According to HSE06, ordered Zn0.5Hg0.5S0.25Te0.75 in P3m1 has a formation enthalpy of -0.44 eV per atom.

At the LAK level, Pb7Si2C3 in P3m1 shows a formation enthalpy of 0.81 eV per atom.

At the PET-OMat-S (machine-learned potential) level, SiSbTe3 in Cm (Cm ordering, 63% unlike pairs) (remark: doubtful: it includes the strain energy of another functional's geometry) shows a formation enthalpy of -0.01 eV per atom.

At the HSE06 level, Ba2SiS4 in Ama2 (remark: doubtful: it includes the strain energy of another functional's geometry) shows a formation enthalpy of -1.74 eV per atom.

At the r2SCAN level, SrZrSbPO8 in Cm shows a formation enthalpy of -2.61 eV per atom.

According to PBEsol, GdNiPd3In in R3m has a formation enthalpy of -0.61 eV per atom.

According to PET-OMat-S (machine-learned potential), HfTa2Se4 in C2/m has a formation enthalpy of -0.87 eV per atom.

According to PET-OMAD-S (machine-learned potential), Cu6PbWS8 in F-43m has a formation enthalpy of -0.37 eV per atom.

At the HSE06 level, Ta2Pd in I4/mcm (remark: doubtful: it includes the strain energy of another functional's geometry) shows a formation enthalpy of -0.15 eV per atom.

According to MACE-MPA-0+D3(BJ) (machine-learned potential), CH7N3O3 in P21/c (remark: doubtful: it relaxed to a cell whose proportions differ from the given one's by over 8%) has a formation enthalpy of -0.50 eV per atom.

According to rev-vdW-DF2, TaNbS2Te2 in P3m1 has a formation enthalpy of -0.74 eV per atom.

According to HSE06+D3(BJ), PdV2S2Se4 in C2/m (remark: doubtful: it includes the strain energy of another functional's geometry) has a formation enthalpy of -0.69 eV per atom.